Computed values

formula	symmetry	theory	remark	result	expt.
Cd3Al2SnO8	Cm	DFT-PBE	doubtful	hole eff. mass (directional harmonic avg.) 3.870 m₀	-
InGaS3	R3c	DFT-PBE	-	hole eff. mass (directional harmonic avg.) 0.630 m₀	-
Ba2SrTi3O9	P-3m1	DFT (r2SCAN)	doubtful	hole eff. mass (directional harmonic avg.) 1.183 m₀	-
Cd6Te4SSe	Cm	vdW-DF	-	hole eff. mass (directional harmonic avg.) 0.134 m₀; ΔH_mix relative to Cd6S5Se (Cm) and Cd6Te5Se (Cm) 10.87 meV per atom	-
CsKAgSbCl6	F-43m	PBEsol+D3	-	hole eff. mass (directional harmonic avg.) 0.333 m₀; Hill shear modulus 14.83 GPa; E_VRH 39.83 GPa; highest zone-center phonon frequency of the computed cell 303.8 cm^-1; ν_VRH 0.343; longitudinal acoustic velocity (polycrystalline average) 4.145 km/s	-
Sn3MgO4	Amm2	PBE+D3(BJ)	-	hole eff. mass (directional harmonic avg.) 0.884 m₀	-
In5GaP6	P31m	DFT-PBE	-	hole eff. mass (directional harmonic avg.) 0.142 m₀; ΔH_mix relative to GaP (P63mc) and InP (P63mc) 7.126 meV per atom	-
Hf2ZrS6	C2/m	PBE+D3(BJ)	-	hole eff. mass (directional harmonic avg.) 0.644 m₀	-
SnGe2SeTe2	P3m1	DFT-PBEsol	-	hole eff. mass (directional harmonic avg.) 0.234 m₀	-
TiO2	P6222	rSCAN	doubtful	hole eff. mass (directional harmonic avg.) 1.743 m₀	TiO2 (anatase, I41/amd): hole mass = 0.8 m_e (298 K)
Rb2PdBiAs	Amm2	DFT-PBE	-	hole eff. mass (directional harmonic avg.) 0.736 m₀	-
Ga5P2As3	Cm	DFT-PBEsol	-	hole eff. mass (directional harmonic avg.) 0.129 m₀; Hill shear modulus 46.90 GPa; E_VRH 116.5 GPa	-